DFT results

DFT-PBEsol predicts that ZrV₃O₈ [C2/m, No. 12] (-3% uniaxial strain along [010], other dimensions held) has a net magnetization of 0.2 μB/atom.
DFT-PBEsol gives SrFe2HfO6 [R32] a net magnetization of 0.6 μB/atom.
revPBE gives Bi₂FeAlO₆ [P4/mmm, No. 123] (at 12 GPa) (remark: doubtful) a net magnetization of 0.2 μB/atom.
PBE+U gives Li2MoFe3O8 [Cmc21] a net magnetization of 0.3 μB/atom.
DFT-PBE predicts that Pb₂PtMoF₁₂ [C2/m, No. 12] has a net magnetization of 0.1 μB/atom.
WC predicts that Sr₂MnS₄ [I4/mmm, No. 139] (+3.6% biaxial strain in the (001) plane) has a net magnetization of 0.5 μB/atom.
rev-vdW-DF2 gives CoZrH3 [Cmcm] (spins ferromagnetic) (remark: doubtful) a net magnetization of 0.0 μB/atom.
DFT (LDA) predicts that ordered Sr₀.₅Ca₀.₅RuO₃ [I-42m, No. 121] (at 12 GPa) has a net magnetization of 0.2 μB/atom.